Compound; Case; Method; Remark; Result
MgO(100) slab with 11.4 HF per nm² adsorbed on its originally bare surface; 1.41 nm² cell; r2SCAN+rVV10; a rebuilt layer, which a real surface needn't reach; "mean Bader charge before the modification (surface O bonded to 1 H of the added atoms) -1.74 e; mean Bader charge after the modification (surface O bonded to 1 H of the added atoms) -1.50 e; mean length of the intact back bonds to Mg before the modification (surface O bonded to 1 H of the added atoms) 2.104 Å; mean length of the intact back bonds to Mg after the modification (surface O bonded to 1 H of the added atoms) 2.126 Å"
initially bare Al(110), after adsorbing 4.4 O per nm²; 0.90 nm² cell; r2SCAN+rVV10; a rebuilt layer, which a real surface needn't reach; "mean Bader charge before the modification (lifted surface Al bonded to 1 O of the added atoms) -0.07 e; mean length of the intact back bonds to Al before the modification (lifted surface Al bonded to 1 O of the added atoms) 2.806 Å; mean length of the intact back bonds to Al after the modification (lifted surface Al bonded to 1 O of the added atoms) 3.040 Å"